- C_O + H near the a-Al2O3/bixbyite-In2O3(001) interface, 6.2 Å deep in bixbyite-phase In2O3, relative to interface 1: DFT (r2SCAN) (remark: one site in one model; one charge is only metastable; includes a wider rearrangement of the stack; the same calculation in HSE06 missed its lab check) E(+3/+2) − EV in bixbyite In2O3 1.86 eV, E(+3/-1) − EV in bixbyite In2O3 1.68 eV